M-phase (P21/c) HfO2 (111) film with 6 layers of metal ions and vacuum on both sides, bare, doped with 1 Si for Hf per 49 Å² cell, dopants in the second cation layer by r2SCAN+rVV10 (remark: not checked against measurements) → effective coordination number averaged over Si sites 4.0, average nearest-neighbor bond length of Si 1.656 Å, ⟨q_Bader⟩ of Si 3.20 e, mean Δ(bond vector) far from dopants 0.03 Å